| Compound | Space group | Case | Theory | Remark | Result |
|---|---|---|---|---|---|
| Ti2In | Cmcm | - | r²SCAN | - | density 6.324 g/cm³; mean distance to the nearest neighbour 2.879 Å; lattice constant a 3.918 Å; lattice constant b 13.38 Å; lattice constant c 4.218 Å; mean distance from In to its 10 nearest neighbours 2.948 Å |
| Sr2Li2BiSbTe6 | P-1 | 2 + 2 superlattice | HSE06 | - | density 5.487 g/cm³; mean distance to the nearest neighbour 2.951 Å; lattice constant a 8.907 Å; lattice constant b 9.255 Å; lattice constant c 9.716 Å; mean distance from Bi to its 6 nearest neighbours 3.135 Å |
| HfCo4Zn | F-43m | - | GGA-PBEsol | - | density 10.90 g/cm³; mean distance to the nearest neighbour 2.472 Å; lattice constant a 6.637 Å; mean distance from Co to its 6 nearest neighbours 2.347 Å |
| SrFeO2 | Cmcm | - | r²SCAN | - | density 4.870 g/cm³; mean distance to the nearest neighbour 2.092 Å; lattice constant a 3.624 Å; lattice constant b 16.63 Å; lattice constant c 3.970 Å; mean distance from Fe to its 4 nearest neighbours 1.984 Å |
| ZrVTe4 | P-3m1 | superlattice period 1 + 1 | r2SCAN+D3(BJ) | - | density 6.473 g/cm³; mean distance to the nearest neighbour 2.809 Å; lattice constant a 3.850 Å; lattice constant c 13.04 Å; mean distance from Zr to its 6 nearest neighbours 2.882 Å; mean distance from V to its 6 nearest neighbours 2.736 Å |
| In2SeS | P4/nmm | superlattice period 2 + 2 | r²SCAN | - | density 5.941 g/cm³; mean distance to the nearest neighbour 2.792 Å; lattice constant a 4.091 Å; lattice constant c 11.38 Å; mean distance from Se to its 6 nearest neighbours 2.905 Å; mean distance from S to its 6 nearest neighbours 2.850 Å |
| LiPdCu6 | P4/mmm | superlattice period 1 + 1 | r²SCAN | - | density 8.581 g/cm³; mean distance to the nearest neighbour 2.539 Å; lattice constant a 3.653 Å; lattice constant c 7.173 Å; mean distance from Pd to its 12 nearest neighbours 2.591 Å; mean distance from Li to its 12 nearest neighbours 2.544 Å |
| Cd4CoCu3 | P4/mmm | - | GGA-PBEsol | - | density 9.545 g/cm³; mean distance to the nearest neighbour 2.699 Å; lattice constant a 4.416 Å; lattice constant c 6.237 Å; mean distance from Cd to its 14 nearest neighbours 2.882 Å |
| Mg2Pd3Au3 | P21/m | superlattice period 2 + 2 | r²SCAN | - | density 12.20 g/cm³; mean distance to the nearest neighbour 2.773 Å; lattice constant a 4.934 Å; lattice constant b 5.690 Å; lattice constant c 9.296 Å; β of the conventional cell 90.07 ° |
| CrTi2HfC2N2 | Cm | 2 + 2 superlattice | GGA-PBEsol | - | density 7.908 g/cm³; mean distance to the nearest neighbour 2.066 Å; lattice constant a 10.01 Å; lattice constant b 3.068 Å; lattice constant c 5.266 Å; β of the conventional cell 100.7 ° |
| In4SeS | R3m | superlattice period 1 + 1 | r²SCAN | - | density 5.979 g/cm³; mean distance to the nearest neighbour 2.874 Å; lattice constant a 4.022 Å; lattice constant c 33.92 Å; mean distance from S to its 6 nearest neighbours 2.863 Å; mean distance from Se to its 6 nearest neighbours 2.934 Å |
| CsCl-type MgLi | - | - | r²SCAN | - | density 1.287 g/cm³; mean distance to the nearest neighbour 2.970 Å; lattice constant a 3.429 Å; mean distance from Li to its 8 nearest neighbours 2.970 Å |
| MnPtNi6 | P4/mmm | 2 + 2 superlattice | GGA-PBEsol | - | density 11.12 g/cm³; mean distance to the nearest neighbour 2.491 Å; lattice constant a 3.555 Å; lattice constant c 14.23 Å; mean distance from Pt to its 12 nearest neighbours 2.539 Å; mean distance from Mn to its 12 nearest neighbours 2.491 Å |
| CuPtCo2O4 | P2/m | superlattice period 1 + 1 | r²SCAN | - | density 9.114 g/cm³; mean distance to the nearest neighbour 1.905 Å; lattice constant a 4.888 Å; lattice constant b 2.806 Å; lattice constant c 6.077 Å; β of the conventional cell 105.7 ° |
| Zr8Rh2FeNi | P422 | superlattice period 1 + 1 | r²SCAN | - | density 7.556 g/cm³; mean distance to the nearest neighbour 2.739 Å; lattice constant a 6.420 Å; lattice constant c 5.600 Å; mean distance from Fe to its 10 nearest neighbours 2.742 Å; mean distance from Ni to its 10 nearest neighbours 2.800 Å |
| Mn10FeCo | Cmmm | superlattice period 1 + 1 | GGA-PBEsol | doubtful | density 8.699 g/cm³; mean distance to the nearest neighbour 2.434 Å; lattice constant a 3.480 Å; lattice constant b 10.61 Å; lattice constant c 6.866 Å; mean distance from Co to its 12 nearest neighbours 2.444 Å |